First-principles data

Within PBE, Hg3SSeTe in P3m1 is found to have a ΔE_f of -0.18 eV per atom. Within MACE-MPA-0 (machine-learned potential), BaSnS3 in Imma is found to have a ΔE_f of -1.00 eV per atom. Within r2SCAN, C40 TaSi2 in P6222 is found to have a ΔE_f of -0.46 eV per atom. Experimentally, TaSi2 (P6222) has a formation enthalpy of -28.466 kcal/mol (298 K). NiHfF6 in Fm-3m was studied in PBEsol (remark: doubtful: it includes the strain energy of another functional's geometry), where its ΔE_f equals -2.93 eV per atom. Within MACE-MPA-0 (machine-learned potential), Na2H6SeSO10 in P1 is found to have a ΔE_f of -1.38 eV per atom. Within PBE+U, MgEuTl in Pnma is found to have a ΔE_f of -0.30 eV per atom. Within PBEsol, SbGaAs2 in R3m is found to have a ΔE_f of 0.06 eV per atom. Within PBEsol, Hf2TaNbN4 in P3m1 (P3m1 order with 10% unlike pairs) is found to have a ΔE_f of -1.60 eV per atom.